Computed values

Formula	Symmetry	Functional	Remark	Result
MnNdCsS3	No. 63	Boltzmann equation in r2SCAN+rVV10	without scattering by spins	ratio of the best direction's lattice thermal conductivity to the worst's at 300 K by the Boltzmann equation in r2SCAN 3.36; lattice thermal conductivity in its worst direction at 300 K by the Boltzmann equation in r2SCAN 0.79 W/(m K); mean lattice thermal conductivity in r2SCAN with dispersion forces at 300 K 1.73 W/(m K)
Si2Te	No. 63	Boltzmann equation in r2SCAN+rVV10	without scattering by electrons	ratio of the best direction's lattice thermal conductivity to the worst's at 300 K by the Boltzmann equation in r2SCAN 19.73; lattice thermal conductivity in its worst direction at 300 K by the Boltzmann equation in r2SCAN 1.29 W/(m K); mean lattice thermal conductivity at 300 K by the Boltzmann equation in r2SCAN 14.71 W/(m K)
NaMn3I8	R-3m	Boltzmann equation in r2SCAN+rVV10	without scattering by electrons or spins; metallic, and in good metals electrons carry most of the heat; the lattice part leaves out scattering by electrons, so may be too high	ratio of the best direction's lattice thermal conductivity to the worst's at 300 K by the Boltzmann equation in r2SCAN 2.85; lattice thermal conductivity in its worst direction at 300 K by the Boltzmann equation in r2SCAN 0.41 W/(m K); mean lattice thermal conductivity at 300 K by the Boltzmann equation in r2SCAN 0.92 W/(m K)
In2CdGeAs4	No. 121	Boltzmann equation in r2SCAN+rVV10	-	ratio of the best direction's lattice thermal conductivity to the worst's at 300 K by the Boltzmann equation in r2SCAN 1.08; lattice thermal conductivity in its worst direction at 300 K by the Boltzmann equation in r2SCAN 9.30 W/(m K); mean width of the phonons, as a share of their frequency, in r2SCAN with dispersion forces at 300 K 1.1 %; mean lattice thermal conductivity at 300 K by the Boltzmann equation in r2SCAN 9.78 W/(m K)
BeZnO2	No. 122	Boltzmann equation in r2SCAN	-	ratio of the best direction's lattice thermal conductivity to the worst's at 300 K by the Boltzmann equation in r2SCAN 1.20; lattice thermal conductivity in its worst direction at 300 K by the Boltzmann equation in r2SCAN 23.44 W/(m K); mean width of the phonons, as a share of their frequency, in r2SCAN at 300 K 0.9 %; mean lattice thermal conductivity at 300 K by the Boltzmann equation in r2SCAN 26.59 W/(m K)
Sn3Fe2ZnCu6S12	No. 82	Boltzmann equation in r2SCAN	without scattering by spins	ratio of the best direction's lattice thermal conductivity to the worst's at 300 K by the Boltzmann equation in r2SCAN 1.15; lattice thermal conductivity in its worst direction at 300 K by the Boltzmann equation in r2SCAN 7.08 W/(m K); mean lattice thermal conductivity in r2SCAN at 300 K 7.79 W/(m K)
Mn2CaAs2	No. 164	Boltzmann equation in r2SCAN	without scattering by spins	ratio of the best direction's lattice thermal conductivity to the worst's at 300 K by the Boltzmann equation in r2SCAN 1.44; lattice thermal conductivity in its worst direction at 300 K by the Boltzmann equation in r2SCAN 5.41 W/(m K); mean lattice thermal conductivity in r2SCAN at 300 K 7 W/(m K)
CoMn2O4	I41/amd	Boltzmann equation in r2SCAN	without scattering by electrons or spins	ratio of the best direction's lattice thermal conductivity to the worst's at 300 K by the Boltzmann equation in r2SCAN 1.62; lattice thermal conductivity in r2SCAN at 300 K in the worst direction 10.6 W/(m K); mean lattice thermal conductivity at 300 K by the Boltzmann equation in r2SCAN 15.06 W/(m K)